Computed values

| Crystal | System | Functional | Remark | Cartesian force constant between the bond's two atoms (along the bond) [eV/Å²] |
|---|---|---|---|---|
| bare (110) surface of InAs | band of the Hf-Cl stretch of Cl bonded to Hf (the lower in wavenumber of 2 such; one mode per cell) at the reacting site after the step HfCl4 → HfCl3* + Cl*, 1.6 nm² cell | r2SCAN+rVV10 | noisy force constants; the product may have lower forms | 13.4 |